Calculated properties

According to PBE, AlBPN (I2<sub>1</sub>2<sub>1</sub>2<sub>1</sub>) (remark: doubtful: it includes the strain energy of another functional's geometry) has a heat of formation of -0.42 eV atom⁻¹.
At the r2SCAN level, KNaTaNbO6 (F-43m) shows a heat of formation of -2.86 eV atom⁻¹.
At the PBEsol level, Pb<sub>2</sub>Mg<sub>2</sub>Ba (P4/nmm) shows a heat of formation of -0.42 eV atom⁻¹.
Measurements on AlP (F-43m) find a formation enthalpy of -166.5 kJ/mol (single crystal, 298 K). At the rSCAN level, wurtzite aluminum phosphide (P6<sub>3</sub>mc) (remark: doubtful: it includes the strain energy of another functional's geometry) shows a heat of formation of -0.77 eV atom⁻¹.
At the LDA level, LaSiGeNbO8 (I-4m2) shows a heat of formation of -2.85 eV atom⁻¹.
According to PBE, ordered Hf<sub>0.5</sub>Zr<sub>0.5</sub>O<sub>2</sub> (P2<sub>1</sub>) (remark: doubtful: it includes the strain energy of another functional's geometry) has a heat of formation of -3.43 eV atom⁻¹.
According to PBEsol, Nb<sub>2</sub>TiHfO<sub>8</sub> (Cm) has a heat of formation of -2.94 eV atom⁻¹.
As measured, SnO2 (rutile, P42/mnm) has a formation enthalpy of -138.8 kcal/mol. According to MACE-MPA-0 (machine-learned potential), tin dioxide (SnO<sub>2</sub>) (P3<sub>2</sub>21) has a heat of formation of -1.48 eV atom⁻¹.
At the r2SCAN level, B<sub>3</sub>NP<sub>2</sub> (Imm2) shows a heat of formation of -0.43 eV atom⁻¹.
At the PBEsol level, Pb3CdSn2Te4Se2 (Cmmm) shows a heat of formation of -0.34 eV atom⁻¹.
At the PET-MAD-S 1.6 (machine-learned potential) level, PtPdGeSi (Pm) shows a heat of formation of -0.53 eV atom⁻¹.
According to revPBE+D3, GeSi<sub>2</sub>N<sub>4</sub> (P2<sub>1</sub>/m) (remark: doubtful: it includes the strain energy of another functional's geometry) has a heat of formation of -0.79 eV atom⁻¹.
At the PBE level, Mo3Al (Immm) shows a heat of formation of -0.10 eV atom⁻¹.
According to rev-vdW-DF2, a two-dimensional crystal of ordered TlCl<sub>0.5</sub>I<sub>0.5</sub> (Amm2) (number of layers: 1) has a heat of formation of -0.85 eV atom⁻¹.
At the PBE level, Cd<sub>3</sub>ZnS<sub>2</sub>Se<sub>2</sub> (Fmm2) shows a heat of formation of -0.65 eV atom⁻¹.
At the PET-OMAD-S (machine-learned potential) level, TaTe2 (P63mc) (remark: doubtful: it includes the strain energy of another functional's geometry) shows a heat of formation of -0.36 eV atom⁻¹.
Experiment gives Ta2O5 (phase not stated) a formation enthalpy of -2060 kJ/mol. At the LDA level, Ta2O5 (Cmmm) shows a heat of formation of -3.19 eV atom⁻¹.
According to r2SCAN, Sn<sub>2</sub>Au<sub>7</sub>Rb<sub>2</sub>Cs<sub>2</sub> (R3m) has a heat of formation of -0.41 eV atom⁻¹.
According to MACE-MPA-0 (machine-learned potential), In<sub>2</sub>Al<sub>5</sub>ScN<sub>8</sub> (P2/m) has a heat of formation of -0.86 eV atom⁻¹.
Experimentally, LuH2 (Fm-3m) has a formation enthalpy of -0.716 eV/atom (from dissociation pressures). According to revPBE+D3(BJ), fluorite-type lutetium dihydride (remark: doubtful: it includes the strain energy of another functional's geometry) has a heat of formation of -0.71 eV atom⁻¹.
According to MACE-MPA-0 (machine-learned potential), TaNb2Ge6 (C222) has a heat of formation of -0.32 eV atom⁻¹.
At the PBE level, PtHfS<sub>2</sub>Se<sub>2</sub> (Imm2) shows a heat of formation of -0.83 eV atom⁻¹.
According to PBE+D3(BJ), Ga<sub>4</sub>In<sub>2</sub>As<sub>5</sub>Sb (Cm) (remark: doubtful: it includes the strain energy of another functional's geometry) has a heat of formation of -0.18 eV atom⁻¹.
At the PBEsol level, PtRh<sub>3</sub> (Pm-3m) shows a heat of formation of -0.02 eV atom⁻¹.